crystal  system  functional  remark  transition-state energy (relative to the separated reactants) [eV]  activation barrier (from the adsorbed state) [eV]  reaction energy (from the separated reactants to the adsorbed products) [eV]  reaction energy (from the separated reactants to the separated products) [eV]
bare amorphous HfO2 surface  reaction [C6H5N]H* + Hf(NMe2)4 → [C6H5N]Hf(NMe2)3* + HNMe2 (Hf(NMe2)4 = tetrakis(dimethylamido)hafnium) at a full inhibitor layer of aniline (bound by aniline → C6H6N* + H*; 1.7 per nm²), 1.19 nm² supercell  ωB97M-V//r2SCAN+rVV10  not checked against measurements; one patch of a glass that a learned potential made  0.23  2.19  -0.78  -0.40